Calculated properties

[HSE06 on r²SCAN geometries] Zn2SnO4 (P4122) with 6.25% of the O sites occupied by Cl (3.1×10²¹ cm⁻³), periodic array of neutral dopants, site beside 3 Zn and 1 Sn, at the undoped r2SCAN lattice, no spin-orbit coupling (remark: not checked against measurements): valence band edge shift due to doping (lowest split component) = -0.235 eV, spectral weight of the lowest sublevel of the split valence band edge = 18 %, energy of the second-lowest VBM-derived level in the doped crystal relative to the undoped VBM = -0.148 eV, second-lowest-sublevel spectral weight of the split valence band edge E_v = 7 %, energy shift with doping of the third-lowest level split from the valence band edge = -0.082 eV, spectral weight of the third-lowest level into which the valence band edge splits = 28 %
[LAK on r²SCAN geometries] ZnSe (F-43m) with 6.25% of the Zn atoms replaced by Cu (1.4×10²¹ cm⁻³), periodic array of neutral dopants, at the undoped r2SCAN lattice, no spin-orbit coupling (remark: not checked against measurements; its carriers are neither clearly free nor bound; the valence band edge is ill-defined): doping-induced shift of the lowest level of the split valence band edge (minority spin) = -0.411 eV, minority-spin spectral weight of the lowest level of the split valence band edge = 27 %, doping-induced valence-band-edge shift ΔE_v for the second-lowest split component (minority spin) = 0.378 eV, VBM spectral weight in the second lowest of its split levels (minority spin) = 70 %
[LAK on r²SCAN geometries] Ia-3 In2O3 containing 1.9×10²¹ P atoms/cm³ in place of 6.25% of the In atoms, periodic array of neutral dopants, site beside 6 O, at the undoped r2SCAN lattice, site symmetry 2, no spin-orbit coupling (remark: not checked against measurements; the host is distorted throughout the cell; the valence band edge is ill-defined): valence band edge shift due to doping (lowest split component) = -0.394 eV, spectral weight of the lowest sublevel of the split valence band edge = 21 %, energy of the second-lowest VBM-derived level in the doped crystal relative to the undoped VBM = -0.207 eV, second-lowest-sublevel spectral weight of the split valence band edge E_v = 19 %, energy shift with doping of the third-lowest level split from the valence band edge = -0.032 eV, spectral weight of the third-lowest level into which the valence band edge splits = 16 %
[HSE06 on r²SCAN geometries] SiGe (F-43m) with O on 3.12% of the Ge sites (7.3×10²⁰ cm⁻³), ordered alloy, periodic array of neutral dopants, at the undoped r2SCAN lattice, site symmetry mm2, no spin-orbit coupling (remark: not checked against measurements): valence band edge shift due to doping (lowest split component) = -0.187 eV, spectral weight of the lowest sublevel of the split valence band edge = 50 %, energy of the second-lowest VBM-derived level in the doped crystal relative to the undoped VBM = 0.038 eV, second-lowest-sublevel spectral weight of the split valence band edge E_v = 30 %, energy shift with doping of the third-lowest level split from the valence band edge = 0.940 eV, spectral weight of the third-lowest level into which the valence band edge splits = 11 %
[TASK on r²SCAN geometries] substitutionally F-doped MgZnO2 (Pmc21), F_O on 1.56% of the O sites, 6.6×10²⁰ cm⁻³, ordered alloy, periodic array of neutral dopants, site beside 2 Mg and 2 Zn, at the undoped r2SCAN lattice, site symmetry m, no spin-orbit coupling (remark: not checked against measurements; another form is close in energy, and other methods may prefer it): valence band edge shift due to doping (lowest split component) = -0.054 eV, spectral weight of the lowest sublevel of the split valence band edge = 30 %, energy of the second-lowest VBM-derived level in the doped crystal relative to the undoped VBM = 0.024 eV, second-lowest-sublevel spectral weight of the split valence band edge E_v = 61 %
[TASK on r²SCAN geometries] InAlP2 (P-4m2) with C on 12.5% of the In sites (1.4×10²¹ cm⁻³), ordered alloy, periodic array of neutral dopants, at the undoped r2SCAN lattice, site symmetry m, no spin-orbit coupling (remark: not checked against measurements; another form is close in energy, and other methods may prefer it; the valence band edge is ill-defined): energy of the lowest majority-spin VBM-derived level relative to the undoped VBM = -0.200 eV, spectral weight (SW) of the lowest-energy majority-spin level arising from VBM splitting = 10 %, doping-induced shift of the second-lowest level of the split valence band edge (majority spin) = -0.015 eV, spectral weight of the next-to-lowest majority-spin level formed by the splitting of the top of the valence band = 40 %, doping-induced shift of the third-lowest level of the split top of the valence band, majority-spin = 0.231 eV, majority-spin spectral weight of the third-lowest level of the split top of the valence band = 11 %
[TASK on r²SCAN geometries] 3C-SiC (F-43m) with Be on 3.12% of the Si sites (1.5×10²¹ cm⁻³), periodic array of neutral dopants, at the undoped r2SCAN lattice, site symmetry 3m, no spin-orbit coupling (remark: not checked against measurements; another form is close in energy, and other methods may prefer it; its carriers are neither clearly free nor bound; the valence band edge is ill-defined): doping-induced shift of the lowest level of the split valence band edge (minority spin) = -0.552 eV, minority-spin spectral weight of the lowest level of the split valence band edge = 7 %, doping-induced valence-band-edge shift ΔE_v for the second-lowest split component (minority spin) = -0.222 eV, VBM spectral weight in the second lowest of its split levels (minority spin) = 21 %, shift on doping of the third-lowest level into which the valence band edge splits, minority spin = 0.193 eV, spectral weight of the third-lowest split valence-band-edge level in the minority-spin channel = 59 %
[LAK on r²SCAN geometries] BP (F-43m) with Cd on 3.12% of the B sites (1.3×10²¹ cm⁻³), periodic array of neutral dopants, at the undoped r2SCAN lattice, no spin-orbit coupling (remark: not checked against measurements; its carriers are neither clearly free nor bound; the valence band edge is ill-defined): valence band edge shift due to doping (lowest split component) = -0.699 eV, spectral weight of the lowest sublevel of the split valence band edge = 40 %, energy of the second-lowest VBM-derived level in the doped crystal relative to the undoped VBM = 0.541 eV, second-lowest-sublevel spectral weight of the split valence band edge E_v = 56 %
[TASK on r²SCAN geometries] SiGe (F-43m) with V on 6.25% of the Si sites (1.5×10²¹ cm⁻³), ordered alloy, periodic array of neutral dopants, at the undoped r2SCAN lattice, no spin-orbit coupling (remark: not checked against measurements): energy of the lowest majority-spin VBM-derived level relative to the undoped VBM = -0.349 eV, spectral weight (SW) of the lowest-energy majority-spin level arising from VBM splitting = 75 %, doping-induced shift of the second-lowest level of the split valence band edge (majority spin) = 1.843 eV, spectral weight of the next-to-lowest majority-spin level formed by the splitting of the top of the valence band = 15 %
[DFT-r2SCAN] diamond (Fd-3m) with 1.56% of the C atoms replaced by Sb (2.8×10²¹ cm⁻³), periodic array of neutral dopants, at the undoped r2SCAN lattice, no spin-orbit coupling (remark: not checked against measurements): valence band edge shift due to doping (lowest split component) = -1.755 eV, spectral weight of the lowest sublevel of the split valence band edge = 8 %, energy of the second-lowest VBM-derived level in the doped crystal relative to the undoped VBM = 0.141 eV, second-lowest-sublevel spectral weight of the split valence band edge E_v = 88 %
[TASK on r²SCAN geometries] Ia-3 In2O3 with 9.5×10²⁰ As atoms/cm³ occupying 3.12% of the In positions, periodic array of neutral dopants, site beside 6 O, at the undoped r2SCAN lattice, site symmetry 1, no spin-orbit coupling (remark: not checked against measurements; another form is close in energy, and other methods may prefer it): valence band edge shift due to doping (lowest split component) = -0.287 eV, spectral weight of the lowest sublevel of the split valence band edge = 11 %, energy of the second-lowest VBM-derived level in the doped crystal relative to the undoped VBM = -0.107 eV, second-lowest-sublevel spectral weight of the split valence band edge E_v = 26 %, energy shift with doping of the third-lowest level split from the valence band edge = -0.023 eV, spectral weight of the third-lowest level into which the valence band edge splits = 8 %
[LAK on r²SCAN geometries] CdS:Br (wurtzite, P6₃mc) with Br replacing 1.39% of the S atoms (2.8×10²⁰ cm⁻³), periodic array of neutral dopants, at the undoped r2SCAN+rVV10 lattice, no spin-orbit coupling (remark: not checked against measurements): valence band edge shift due to doping (lowest split component) = -0.244 eV, spectral weight of the lowest sublevel of the split valence band edge = 9 %, energy of the second-lowest VBM-derived level in the doped crystal relative to the undoped VBM = 0.003 eV, second-lowest-sublevel spectral weight of the split valence band edge E_v = 90 %
[TASK on r²SCAN geometries] P63mc ZnO containing 1.2×10²¹ cm⁻³ of Mn_Zn substitutional defects (2.78% of Zn sites), periodic array of neutral dopants, at the undoped r2SCAN lattice, no spin-orbit coupling (remark: not checked against measurements; the valence band edge is ill-defined): energy of the lowest majority-spin VBM-derived level relative to the undoped VBM = -0.092 eV, spectral weight (SW) of the lowest-energy majority-spin level arising from VBM splitting = 74 %, doping-induced shift of the second-lowest level of the split valence band edge (majority spin) = 0.689 eV, spectral weight of the next-to-lowest majority-spin level formed by the splitting of the top of the valence band = 21 %
[HSE06 on r²SCAN geometries] phosphorus-doped R3m InGaZnO4 with a dopant concentration of 1.4×10²¹ cm⁻³ (11.1% of the indium sites), crystal with Ga and Zn in separate layers, periodic array of neutral dopants, at the undoped r2SCAN lattice, site symmetry m, no spin-orbit coupling (remark: not checked against measurements; another form is close in energy, and other methods may prefer it): valence band edge shift due to doping (lowest split component) = -0.105 eV, spectral weight of the lowest sublevel of the split valence band edge = 22 %, energy of the second-lowest VBM-derived level in the doped crystal relative to the undoped VBM = 0.007 eV, second-lowest-sublevel spectral weight of the split valence band edge E_v = 19 %, energy shift with doping of the third-lowest level split from the valence band edge = 0.051 eV, spectral weight of the third-lowest level into which the valence band edge splits = 35 %
[TASK on r²SCAN geometries] heavily zinc-doped 3C-SiC (F-43m, doping concentration 3.0×10²¹ cm⁻³, 6.25% C-site substitution), periodic array of neutral dopants, at the undoped r2SCAN lattice, no spin-orbit coupling (remark: not checked against measurements; the valence band edge is ill-defined): energy of the lowest majority-spin VBM-derived level relative to the undoped VBM = -0.563 eV, spectral weight (SW) of the lowest-energy majority-spin level arising from VBM splitting = 64 %, doping-induced shift of the second-lowest level of the split valence band edge (majority spin) = 1.751 eV, spectral weight of the next-to-lowest majority-spin level formed by the splitting of the top of the valence band = 30 %
[DFT-r2SCAN] Zn2SnO4 (P4122) with Si on 25% of the Sn sites (3.1×10²¹ cm⁻³), periodic array of neutral dopants, at the undoped r2SCAN lattice, no spin-orbit coupling (remark: not checked against measurements): valence band edge shift due to doping (lowest split component) = -0.016 eV, spectral weight of the lowest sublevel of the split valence band edge = 29 %, energy of the second-lowest VBM-derived level in the doped crystal relative to the undoped VBM = 0.068 eV, second-lowest-sublevel spectral weight of the split valence band edge E_v = 44 %, energy shift with doping of the third-lowest level split from the valence band edge = 0.256 eV, spectral weight of the third-lowest level into which the valence band edge splits = 19 %
[TASK on r²SCAN geometries] diamond (Fd-3m) with 1.56% of the C atoms replaced by Tl (2.8×10²¹ cm⁻³), periodic array of neutral dopants, at the undoped r2SCAN lattice, no spin-orbit coupling (remark: not checked against measurements; the valence band edge is ill-defined): energy of the lowest majority-spin VBM-derived level relative to the undoped VBM = -0.799 eV, spectral weight (SW) of the lowest-energy majority-spin level arising from VBM splitting = 58 %, doping-induced shift of the second-lowest level of the split valence band edge (majority spin) = 1.156 eV, spectral weight of the next-to-lowest majority-spin level formed by the splitting of the top of the valence band = 36 %
[DFT-r2SCAN] Zn2SnO4 (P4122) with 3.12% of the O sites occupied by F (1.5×10²¹ cm⁻³), periodic array of neutral dopants, site beside 3 Zn and 1 Sn, at the undoped r2SCAN lattice, site symmetry 1, no spin-orbit coupling (remark: not checked against measurements; another form is close in energy, and other methods may prefer it): valence band edge shift due to doping (lowest split component) = -0.217 eV, spectral weight of the lowest sublevel of the split valence band edge = 8 %, energy of the second-lowest VBM-derived level in the doped crystal relative to the undoped VBM = -0.033 eV, second-lowest-sublevel spectral weight of the split valence band edge E_v = 41 %, energy shift with doping of the third-lowest level split from the valence band edge = 0.022 eV, spectral weight of the third-lowest level into which the valence band edge splits = 36 %
[LAK on r²SCAN geometries] 1.56 at.% Mg-substituted Si (Fd-3m, impurity density 7.7×10²⁰ cm⁻³), periodic array of neutral dopants, at the undoped r2SCAN lattice, no spin-orbit coupling (remark: not checked against measurements; its carriers are neither clearly free nor bound; the valence band edge is ill-defined): doping-induced shift of the lowest level of the split valence band edge (minority spin) = -0.344 eV, minority-spin spectral weight of the lowest level of the split valence band edge = 51 %, doping-induced valence-band-edge shift ΔE_v for the second-lowest split component (minority spin) = 0.564 eV, VBM spectral weight in the second lowest of its split levels (minority spin) = 47 %
[TASK on r²SCAN geometries] P63mc InN containing 2.0×10²¹ cm⁻³ of C_In substitutional defects (6.25% of In sites), periodic array of neutral dopants, at the undoped r2SCAN lattice, site symmetry m, no spin-orbit coupling (remark: not checked against measurements; the host is distorted throughout the cell): valence band edge shift due to doping (lowest split component) = -0.106 eV, spectral weight of the lowest sublevel of the split valence band edge = 14 %, energy of the second-lowest VBM-derived level in the doped crystal relative to the undoped VBM = 0.028 eV, second-lowest-sublevel spectral weight of the split valence band edge E_v = 43 %
[DFT-r2SCAN] AlN (P63mc) with Bi on 2.78% of the N sites (1.3×10²¹ cm⁻³), periodic array of neutral dopants, at the undoped r2SCAN lattice, no spin-orbit coupling (remark: not checked against measurements): valence band edge shift due to doping (lowest split component) = -0.163 eV, spectral weight of the lowest sublevel of the split valence band edge = 85 %, energy of the second-lowest VBM-derived level in the doped crystal relative to the undoped VBM = 1.556 eV, second-lowest-sublevel spectral weight of the split valence band edge E_v = 8 %
[LAK on r²SCAN geometries] MgZnO2 (Pmc21) with Cl on 6.25% of the O sites (2.6×10²¹ cm⁻³), ordered alloy, periodic array of neutral dopants, site beside 2 Mg and 2 Zn, at the undoped r2SCAN lattice, site symmetry m, no spin-orbit coupling (remark: not checked against measurements; another form is close in energy, and other methods may prefer it): valence band edge shift due to doping (lowest split component) = -0.465 eV, spectral weight of the lowest sublevel of the split valence band edge = 13 %, energy of the second-lowest VBM-derived level in the doped crystal relative to the undoped VBM = -0.064 eV, second-lowest-sublevel spectral weight of the split valence band edge E_v = 75 %
[HSE06 on r²SCAN geometries] cubic BN (F-43m) with Mg on 6.25% of the B sites (5.3×10²¹ cm⁻³), periodic array of neutral dopants, at the undoped r2SCAN lattice, no spin-orbit coupling (remark: not checked against measurements): valence band edge shift due to doping (lowest split component) = -1.044 eV, spectral weight of the lowest sublevel of the split valence band edge = 20 %, energy of the second-lowest VBM-derived level in the doped crystal relative to the undoped VBM = 0.497 eV, second-lowest-sublevel spectral weight of the split valence band edge E_v = 74 %
[LAK on r²SCAN geometries] GaN (space group P63mc) with 1.39% Hg occupancy of the Ga sites (6.1×10²⁰ Hg atoms per cm³), periodic array of neutral dopants, at the undoped r2SCAN lattice, no spin-orbit coupling (remark: not checked against measurements; its carriers are neither clearly free nor bound; the valence band edge is ill-defined): doping-induced shift of the lowest level of the split valence band edge (minority spin) = -0.089 eV, minority-spin spectral weight of the lowest level of the split valence band edge = 57 %, doping-induced valence-band-edge shift ΔE_v for the second-lowest split component (minority spin) = 0.258 eV, VBM spectral weight in the second lowest of its split levels (minority spin) = 37 %
[LAK on r²SCAN geometries] ZnTe (F-43m) with Sb on 1.56% of the Te sites (2.8×10²⁰ cm⁻³), periodic array of neutral dopants, at the undoped r2SCAN+rVV10 lattice, no spin-orbit coupling (remark: not checked against measurements; its carriers are neither clearly free nor bound; the valence band edge is ill-defined): valence band edge shift due to doping (lowest split component) = -0.234 eV, spectral weight of the lowest sublevel of the split valence band edge = 21 %, energy of the second-lowest VBM-derived level in the doped crystal relative to the undoped VBM = 0.120 eV, second-lowest-sublevel spectral weight of the split valence band edge E_v = 78 %
[LAK on r²SCAN geometries] ZnO (space group P63mc) with 1.39% Nb occupancy of the Zn sites (5.9×10²⁰ Nb atoms per cm³), periodic array of neutral dopants, at the undoped r2SCAN lattice, site symmetry m, no spin-orbit coupling (remark: not checked against measurements; another form is close in energy, and other methods may prefer it): energy of the lowest majority-spin VBM-derived level relative to the undoped VBM = -0.295 eV, spectral weight (SW) of the lowest-energy majority-spin level arising from VBM splitting = 16 %, doping-induced shift of the second-lowest level of the split valence band edge (majority spin) = 0.050 eV, spectral weight of the next-to-lowest majority-spin level formed by the splitting of the top of the valence band = 74 %
[DFT-r2SCAN] R3m-structured InGaZnO4 with 4.9×10²⁰ Ta atoms per cubic centimeter in place of 4% of its Ga atoms, crystal with Ga and Zn in separate layers, periodic array of neutral dopants, at the undoped r2SCAN lattice, no spin-orbit coupling (remark: not checked against measurements): valence band edge shift due to doping (lowest split component) = -0.421 eV, spectral weight of the lowest sublevel of the split valence band edge = 8 %, energy of the second-lowest VBM-derived level in the doped crystal relative to the undoped VBM = -0.003 eV, second-lowest-sublevel spectral weight of the split valence band edge E_v = 89 %
[HSE06 on r²SCAN geometries] Be-doped 4H-SiC (P6₃mc, 1.56% of Si sites substituted, 7.6×10²⁰ cm⁻³), periodic array of neutral dopants, site beside 4 C (hexagonal), at the undoped r2SCAN lattice, site symmetry 3m, no spin-orbit coupling (remark: not checked against measurements; another form is close in energy, and other methods may prefer it; its carriers are neither clearly free nor bound; the valence band edge is ill-defined): doping-induced shift of the lowest level of the split valence band edge (minority spin) = -0.112 eV, minority-spin spectral weight of the lowest level of the split valence band edge = 67 %, doping-induced valence-band-edge shift ΔE_v for the second-lowest split component (minority spin) = 0.722 eV, VBM spectral weight in the second lowest of its split levels (minority spin) = 31 %
[TASK on r²SCAN geometries] Zn2SnO4 (P4122) with 12.5% of the Zn sites occupied by Hf (3.1×10²¹ cm⁻³), periodic array of neutral dopants, site beside 6 O, at the undoped r2SCAN lattice, site symmetry 1, no spin-orbit coupling (remark: not checked against measurements; another form is close in energy, and other methods may prefer it): valence band edge shift due to doping (lowest split component) = -0.228 eV, spectral weight of the lowest sublevel of the split valence band edge = 10 %, energy of the second-lowest VBM-derived level in the doped crystal relative to the undoped VBM = -0.142 eV, second-lowest-sublevel spectral weight of the split valence band edge E_v = 11 %, energy shift with doping of the third-lowest level split from the valence band edge = -0.024 eV, spectral weight of the third-lowest level into which the valence band edge splits = 41 %
[LAK on r²SCAN geometries] Ia-3 In2O3 with 4.8×10²⁰ I atoms/cm³ occupying 1.04% of the O positions, periodic array of neutral dopants, at the undoped r2SCAN lattice, no spin-orbit coupling (remark: not checked against measurements): valence band edge shift due to doping (lowest split component) = -0.029 eV, spectral weight of the lowest sublevel of the split valence band edge = 88 %, energy of the second-lowest VBM-derived level in the doped crystal relative to the undoped VBM = 0.068 eV, second-lowest-sublevel spectral weight of the split valence band edge E_v = 7 %
[LAK on r²SCAN geometries] SiGe (F-43m) with 6.25% of the Ge atoms replaced by Mg (1.5×10²¹ cm⁻³), ordered alloy, periodic array of neutral dopants, at the undoped r2SCAN lattice, no spin-orbit coupling (remark: not checked against measurements): valence band edge shift due to doping (lowest split component) = -0.719 eV, spectral weight of the lowest sublevel of the split valence band edge = 24 %, energy of the second-lowest VBM-derived level in the doped crystal relative to the undoped VBM = 0.455 eV, second-lowest-sublevel spectral weight of the split valence band edge E_v = 72 %
[TASK on r²SCAN geometries] Pb-doped β-Ga2O3 (C2/m, 1.67% of Ga sites substituted, 6.3×10²⁰ cm⁻³), periodic array of neutral dopants, site beside 6 O, at the undoped r2SCAN lattice, site symmetry m, no spin-orbit coupling (remark: not checked against measurements; another form is close in energy, and other methods may prefer it): doping-induced shift of the lowest level of the split valence band edge (minority spin) = -0.169 eV, minority-spin spectral weight of the lowest level of the split valence band edge = 8 %, doping-induced valence-band-edge shift ΔE_v for the second-lowest split component (minority spin) = 0.014 eV, VBM spectral weight in the second lowest of its split levels (minority spin) = 90 %